* amorphous 3:1:1 indium-gallium-zinc oxide, O atom (bonded to 3 In; 3.34 Å from the defect) at an O vacancy (charge +2; the missing O was bonded to 2 In and 1 Ga; nearest metals Ga at 2.1 Å, In at 2.2 Å, In at 2.3 Å, In at 3.1 Å and Zn at 3.4 Å): HSE06 on r2SCAN geometries (remark: such values missed their lab check; a learned potential made the glass; the sign means little, as η is near 1) ¹⁷O quadrupole coupling constant (C_Q) 4.04 MHz
* amorphous 1:1:2 indium-gallium-zinc oxide, O atom (bonded to 2 In and 2 Zn; 2.60 Å from the defect) at interstitial H (charge -1; as a hydroxyl; nearest metals Zn at 2.4 Å, Zn at 2.4 Å, Zn at 2.5 Å, Zn at 2.8 Å and In at 2.9 Å): HSE06 on r2SCAN geometries (remark: such values missed their lab check; a learned potential made the glass; it may ionize in a larger cell; metals trap two of the electrons, and in HSE06 such forms are almost never as stable as charge +1; includes a lasting rearrangement of the glass) ¹⁷O quadrupole coupling constant (C_Q) 2.63 MHz
* amorphous 3:2:1 indium-gallium-zinc oxide, O atom (bonded to 3 In and 1 Zn; to 2 In and 1 Zn without the defect; 2.62 Å from the defect) at an O vacancy with one H 2.9 Å away (charge -1; as H on metal; the missing O was bonded to 1 In, 1 Ga and 2 Zn; the metals nearest to the vacant site are Ga at 1.7 Å, In at 1.9 Å, Zn at 2.2 Å, Zn at 2.3 Å and In at 3.6 Å): HSE06 on r2SCAN geometries (remark: such values missed their lab check; a learned potential made the glass; it may ionize in a larger cell; metals trap two of the electrons, and in HSE06 such forms are almost never as stable as charge +1; the sign means little, as η is near 1) ¹⁷O quadrupole coupling constant (C_Q) -1.89 MHz
* amorphous 5:1:3 indium-gallium-zinc oxide, O atom (bonded to 2 In and 1 Zn; 2.90 Å from the defect) at an O vacancy holding one H (charge -1; as H on metal; the missing O was bonded to 4 In; nearest metals In at 1.7 Å, In at 1.8 Å, In at 2.2 Å, In at 2.4 Å and Zn at 3.2 Å): LAK on r2SCAN geometries (remark: such values missed their lab check; a learned potential made the glass; it may ionize in a larger cell; metals trap two of the electrons, and in HSE06 such forms are almost never as stable as charge +1; the sign means little, as η is near 1) ¹⁷O quadrupole coupling constant (C_Q) 4.27 MHz